DFT results

* wurtzite AlN in P63mc, Ge on Al's site next to Li on Al's site, charge +1, spin 1, about C1 symmetry: PBEsol on HSE06 geometries (remark: the ground state is unsure) total aluminum spin population 0.04 electrons, total germanium spin population 0.00 electrons, total lithium spin population 0.06 electrons, total nitrogen spin population 1.90 electrons
* ordered Hf0.5Zr0.5O2 in Pc, No. 7, aluminum-for-hafnium substitution adjacent to a tantalum-for-hafnium substitution, polar orthorhombic phase, Hf and Zr in alternate (001) planes, charge -1, spin 1/2, about C1 symmetry: PBEsol on HSE06 geometries total aluminum spin population 0.00 electrons, total hafnium spin population 0.03 electrons, total oxygen spin population 0.25 electrons, total tantalum spin population 0.54 electrons, total zirconium spin population 0.17 electrons